Calculated properties

1. a-InGaZnO4 model prepared by cooling at 3 K/ps, O atom (bonded to 1 In and 2 Ga; 3.04 Å from the defect) at an O vacancy (charge 0; the missing O was bonded to 3 In; nearest metals In at 1.7 Å, In at 2.1 Å, In at 2.4 Å, Ga at 2.9 Å and Ga at 3.5 Å): DFT-r2SCAN (remark: not checked against measurements; a learned potential made the glass; with the core hole its sign may differ) O 1s XPS binding energy shift (initial-state approximation) referenced to the mean of all O sites in the defect-free film -0.45 eV, initial-state O 1s core-level binding energy shift relative to the same atom in the defect-free structure 0.13 eV
2. gas-phase ion-pair formation e⁻ + SiH2(OSiMe3) → SiH2⁻ + OSiMe3⁺ (rearranged) + e⁻: B2GP-PLYP-D3(BJ)//ωB97X-D3(BJ) (remark: not checked against measurements) thermochemical onset at 0 K 9.52 eV
3. amorphous In-Ga-Zn oxide (In:Ga:Zn = 4:2:3), O atom (of a hydroxyl; neighbours Ga at 1.96 Å (which has 3 O), Zn at 1.99 Å (4 O), In at 2.30 Å (5 O); H at 1.035 Å; 1.04 Å from the defect) at an O vacancy holding two H (charge +2; as one H on metal and a hydroxyl; the missing O was bonded to 2 In and 2 Ga; nearest metals Ga at 1.8 Å, Ga at 2.2 Å, In at 2.4 Å, In at 2.5 Å and Zn at 3.5 Å): HSE06 ΔSCF on r2SCAN geometries (remark: a learned potential made the glass; without the cell's charged background, about 0.2 eV higher per unit of positive charge) O 1s binding energy relative to the average for oxygen in the defect-free film 1.93 eV
4. the gas-phase ion-pair formation e⁻ + Nb(NtBu)H3 → NbH3⁻ + NtBu⁺ (rearranged) + e⁻: r2SCAN-D4//ωB97X-D3(BJ) (remark: not checked against measurements; the double hybrid and the other functionals disagree) thermochemical onset at 0 K 10.31 eV
5. second intermediate of Si-N bond breaking in the aqueous etching of SiCN by H3PO4 (modeled with the Si(CH3)(NH2)2-NHSiH3 cluster), 3 further explicit waters, etchant at 1 mol/L, associative path; at this point: adduct: B3LYP-D4/C-PCM Si–N_LG distance (LG: leaving group) 1.727 Å, length of the new Si-O bond 1.681 Å, angle between the newly formed bond and the leaving-group bond 121 °
6. cyclo[CH(O)CH2CHCHCHCH2CH2CH]* + O* → cyclo[CH(O)CH2CHCHCHCHCH2CH]* + OH* on Cu(111): r2SCAN+rVV10//rev-vdW-DF2 (remark: not checked against measurements) ΔE_rxn (species adsorbed separately) -0.47 eV
7. C in Fd-3m, Cl on C's site, charge +1, spin 1, about C2v symmetry, nucleus: Cl with 4 C at 1.69 to 2.03 Å, part of the defect, 2.03 Å from the atom with the most spin: r2SCAN on HSE06 geometries spin density integrated over the atom's Voronoi cell 0.289 electrons
8. reaction of adsorbed RuCl2(CO)3 with adsorbed BH2 to form adsorbed RuCl(CO)3 and BH2Cl on Ru(0001): harmonic transition-state theory on RPBE//rev-vdW-DF2 (remark: only an estimate, as no saddle converged) base-10 logarithm of the per-site forward rate constant in s⁻¹ at 200 °C and unit coverages 5.8, base-10 logarithm of the per-site forward rate constant in s⁻¹ at 300 °C and unit coverages 6.9, base-10 logarithm of the per-site forward rate constant in s⁻¹ at 400 °C and unit coverages 7.7, log10(k_rev/s⁻¹) at 300 °C, per site at unit coverages 5.7
9. amorphous In-Ga-Zn oxide (In:Ga:Zn = 2:1:2), Ga atom (with a share of the trapped electrons; neighbours O at 1.88, 1.97, 2.16 and 2.35 Å; nearest metal Zn at 2.65 Å; 1.62 Å from the defect) at an O vacancy (charge 0; the missing O was bonded to 1 In, 1 Ga and 1 Zn; nearest metals Ga at 1.6 Å, Zn at 1.6 Å, In at 2.0 Å, In at 3.5 Å and Ga at 3.6 Å): DFT-r2SCAN (remark: not checked against measurements; a learned potential made the glass; with the core hole its sign may differ) Ga 1s XPS binding energy shift (initial-state approximation) referenced to the mean of all Ga sites in the defect-free film 0.35 eV, initial-state Ga 1s core-level binding energy shift relative to the same atom in the defect-free structure 0.39 eV
10. vacuum-separated Hf0.5Zr0.5O2 (001) slab containing 2 cation planes and constructed from the non-centrosymmetric orthorhombic structure (space group Pca2_1), polar axis c, Hf and Zr in alternate planes, with 2 H2O taken up on each face and 1 × (H⁺ taken off on the positive face and H⁺ added on the negative face) per 26 Å² cell: r2SCAN on r2SCAN+rVV10 geometries (remark: not checked against measurements) surface energy per unit area (mean of both faces, relative to the crystal and free H2O at 0 K) -0.22 J m⁻², E_form from bulk monoclinic P21/c and free molecular H2O at 0 K -122.5 meV per cation, total energy of the corresponding bulk phase relative to the bulk m-phase (P21/c) 55.3 meV per cation
11. non-crystalline HfO2 layer over a non-crystalline In2O3 underlayer, Hf atom (bonded to 6 O at 1.94 to 2.49 Å; 3.0 Å from the defect's centre; 0.6 Å into the amorphous HfO2 from the interface) at an O vacancy with added 2 H (charge +4; 2.1 Å into the amorphous In2O3 from the interface) in a stack: HSE06 ΔSCF (remark: atoms' shifts narrowly missed their lab check; one small model of the interface; the passivant doesn't stay bonded at the defect; the frozen core made Hf's shifts 21% too large in test molecules) ΔBE(Hf 4f) vs. the interior mean of defect-free amorphous HfO2 0.95 eV
12. 4H-SiC in P63mc, interstitial C, 4H polytype, charge -1, spin 1/2, about Cs symmetry, nucleus: C with 1 C at 1.43 Å and 2 Si at 1.78 Å, with the most spin: DD-PBE0 on HSE06 geometries isotropic ¹³C hyperfine coupling constant 48.7 MHz, dipolar ¹³C hyperfine coupling constant T (A∥ = a_iso + 2T) 56.7 MHz, spin density integrated over the atom's Voronoi cell 0.584 electrons
13. decomposition of chemisorbed or physisorbed CHOH to surface-bound COH and H on Al/Ni-terminated NiAl(110): RPBE//rev-vdW-DF2 activation energy (Ea) relative to the adsorbed reactant state 0.64 eV
14. CoSi in P213, Sn_Co: DFT-PBEsol (remark: not checked against measurements; may not be converged with the cell's size) relative formation energy of Sn (most stable site = 0) under extreme Co-rich conditions, at which a native defect forms at no energy cost 4.94 eV, relative formation energy of Sn (most stable site = 0) under extreme Si-rich conditions, at which a native defect forms at no energy cost 0.86 eV, ΔEf relative to the most stable Sn site (midpoint chemical potentials) 2.90 eV
15. amorphous In-Ga-O with In:Ga = 1:5, O atom (bonded to 3 Ga at 1.88 to 2.04 Å), defect-free, quenched sample 2: HSE06 on r2SCAN geometries (remark: such values missed their lab check; a learned potential made the glass) C_Q(¹⁷O) 3.78 MHz
16. wurtzite AlN alloyed with Mg and Zr at 25% and 25% of the cation sites, respectively, stress-free, one quasi-random Al24Mg12Zr12N48 cell: DFT-r2SCAN static relative permittivity εr normal to c at constant strain 10.10, static dielectric tensor component ε33 at fixed strain 15.76